Within HSE06+SOC, AgFSeSr (P4/nmm, no. 129) is found to have a Seebeck coefficient α at 900 K without doping of -618 μV/K. In₄PbSr₃ (Cmcm, no. 63) was studied in HSE06+SOC, where its undoped c-axis Seebeck coefficient at 900 K equals -25 μV/K. SSb₂Se₂ (R3m, no. 160) was studied in r2SCAN+SOC (remark: The undoped crystal's own electrons and holes change the coefficient by 10 μV/K or more up to 10¹⁸ per cm³ at 600 K and up to 10¹⁹ at 900 K, and the second set's often at heavier doping and lower temperature too. Those values hang on the gap, and on giving electrons and holes the same relaxation time. r2SCAN usually makes a gap too narrow. HSE06 gives these bands a gap of 0.55 eV), where its Seebeck coefficient α at 600 K without doping equals -19 μV/K and its Seebeck coefficient α at 900 K without doping equals 3 μV/K. AlPSi (R3m, no. 160) was studied in r2SCAN+SOC, where its Seebeck coefficient α at 600 K without doping equals -384 μV/K. Hf2TiS6 (C2/m) was studied in r2SCAN+SOC (remark: The undoped crystal's own electrons and holes change the coefficient by 10 μV/K or more up to 10¹⁸ per cm³ at 600 K and up to 10¹⁹ at 900 K, and the second set's often at heavier doping and lower temperature too. Those values hang on the gap, and on giving electrons and holes the same relaxation time. r2SCAN usually makes a gap too narrow. HSE06 gives these bands a gap of 1.28 eV), where its intrinsic Seebeck coefficient along the least conductive principal axis at 300 K equals 751 μV/K. Bi₄STe₅ (Cm, no. 8) was studied in HSE06+SOC, where its Seebeck coefficient α at 600 K without doping equals -12 μV/K and its Seebeck coefficient α at 900 K without doping equals -7 μV/K. Within r2SCAN+SOC, ZnWN2 (P63/mmc) (remark: The undoped crystal's own electrons and holes change the coefficient by 10 μV/K or more up to 10¹⁸ per cm³ at 600 K and up to 10¹⁹ at 900 K, and the second set's often at heavier doping and lower temperature too. Those values, of which some even have their sign reversed, hang on the gap, and on giving electrons and holes the same relaxation time. r2SCAN usually makes a gap too narrow. HSE06 gives these bands a gap of 0.95 eV) is found to have an undoped thermopower at 300 K with ∇T along a of -126 μV/K. Within r2SCAN+SOC, gamma-InSe (R3m) (remark: The undoped crystal's own electrons and holes change the coefficient by 10 μV/K or more up to 10¹⁸ per cm³ at 900 K, and the second set's often at heavier doping and lower temperature too. Those values hang on the gap, and on giving electrons and holes the same relaxation time. r2SCAN usually makes a gap too narrow. HSE06 gives these bands a gap of 1.13 eV) is found to have an undoped c-axis Seebeck coefficient at 900 K of -9 μV/K. Within HSE06+SOC, As₂SSe₂ (C2/m, no. 12) is found to have an intrinsic Seebeck coefficient along the least conductive principal axis at 600 K of 72 μV/K and an intrinsic Seebeck coefficient along the least conductive principal axis at 900 K of 112 μV/K. Within HSE06+SOC, Ba₃Ge₂N₂ (P2₁/m, no. 11) is found to have a Seebeck coefficient α at 300 K without doping of -5 μV/K. Within r2SCAN+SOC, Bi2Ge3S6 (C2/m) (remark: The undoped crystal's own electrons and holes change the coefficient by 10 μV/K or more up to 10¹⁸ per cm³ at 300 K, up to 10¹⁹ at 600 K and up to 10²⁰ at 900 K, and the second set's often at heavier doping and lower temperature too. Those values, of which some even have their sign reversed, hang on the gap, and on giving electrons and holes the same relaxation time. r2SCAN usually makes a gap too narrow. HSE06 gives these bands a gap of 0.38 eV) is found to have an intrinsic Seebeck coefficient along the least conductive principal axis at 300 K of 95 μV/K, an intrinsic Seebeck coefficient along the least conductive principal axis at 600 K of 203 μV/K and an intrinsic Seebeck coefficient along the least conductive principal axis at 900 K of 199 μV/K. AgBaLaS₂Te (Cmcm, no. 63) was studied in r2SCAN+SOC, where its Seebeck coefficient α at 900 K without doping equals 15 μV/K.